Computed values

[PBEsol ΔSCF on r2SCAN geometries] monoclinic HfO2, complex formed by titanium substituting for hafnium and nitrogen substituting for oxygen (TiHf–NO), charge +3, on the O site with 3 Hf at 2.04 to 2.14 Å, atom: N with 2 O at 1.44 to 1.46 Å, 1 Ti at 1.99 Å and 2 Hf at 2.47 to 2.81 Å, part of the defect (remark: such values missed their lab check): N 1s XPS chemical shift vs. N on the O site (q = -1) = 6.40 eV